ScMgPt2Ga4 (Amm2) was studied in r2SCAN, where its width of the energy range where the principal components of Re ε differ in sign equals 0.00 eV and its mean ε2 over 800–2500 nm (interband only, no Drude term) equals 36. Within r2SCAN shifted to the HSE06 gap, Rb3ReBr2F6 (C2/m) is found to have a calculated onset energy in excess of the band gap E_g of 2.11 eV, an absorption threshold for vertical transitions at α = 10 μm⁻¹ of 5.76 eV, a linear absorption coefficient (direct transitions, 589 nm) of 0.025 per μm and an ideal PCE at 0.5 μm absorber thickness (direct transitions only) of 2.5 %. Within r2SCAN+rVV10, CsAlP2SeS6 (C2) is found to have a density-of-states mass of conduction electrons of 4.3 m0, a 300 K effective density of conduction-band states N_C of 2.2e+20 cm⁻³, a ΔE to next CB of 0.18 eV, a hole eff. mass of 2.6 m0, a density-of-states mass m_d* for holes of 3.8 m0 and a hole effective density of states (Nv) at 300 K of 1.9e+20 cm⁻³. Within r2SCAN, Au13Mg3 (P4mm) is found to have a closest Mg–Au contact distance of 2.86 Å and a nearest-neighbour spacing d(Au–Au) of 2.88 Å. Within r2SCAN+rVV10, BrGeI2Tl (I4cm) is found to have an electric field gradient (EFG) V_zz at thallium nuclei of -11.1 ×10²¹ V/m², a thallium electric field gradient (EFG) asymmetry parameter of 0.03, an electric field gradient (EFG) V_zz at germanium nuclei of -3.25 ×10²¹ V/m², a germanium electric field gradient (EFG) asymmetry parameter of 0.00, a magnitude of e²qQ/h at the Ge site of 15.4 MHz and a maximum germanium nuclear quadrupole resonance (NQR) frequency of 2.57 MHz. Cu2RhSn4 (R-3m) was studied in r2SCAN, where its width of the energy range where the principal components of Re ε differ in sign equals 0.00 eV and its mean ε2 over 800–2500 nm (interband only, no Drude term) equals 32. La2O2Pd (I4/mmm) was studied in r2SCAN, where its convex hull distance ΔE_hull equals 89 meV per atom, its cohesive energy (E_coh) equals 6.19 eV atom⁻¹ and its ρ_calc equals 6.69 g/cc. Within r2SCAN+U, NiO6SbSr2 (I4/m) is found to have an absolute local spin moment on Ni including SOC of 1.15 Bohr magnetons and a net spin magnetisation including spin-orbit coupling of 1.00 μB per formula unit. Within r2SCAN, strontiohurlbutite (Be2O8P2Sr) is found to have an E(VB) − E(VB−1) of 0.00 eV. Ga4Mg3Rh2 (C2/m) was studied in r2SCAN, where its elastic stiffness constant C44 equals 62.1 GPa, its elastic stiffness constant C55 equals 55.1 GPa, its elastic stiffness constant C66 equals 34.1 GPa, its elastic stiffness constant C15 equals 11.2 GPa, its elastic stiffness constant C25 equals 10.2 GPa and its elastic stiffness constant C35 equals -13.8 GPa. N3TaYZr (P21/m) was studied in r2SCAN, where its density of electronic states at ε_F equals 0.26 per eV per atom. Within r2SCAN+rVV10 shifted to the HSE06 gap, As3K5Pb3 (Pnma) is found to have a calculated onset energy in excess of the band gap E_g of 0.16 eV, an absorption threshold for vertical transitions at α = 10 μm⁻¹ of 1.52 eV, a linear absorption coefficient (direct transitions, 589 nm) of 37 per μm and an ideal PCE at 0.5 μm absorber thickness (direct transitions only) of 28.4 %.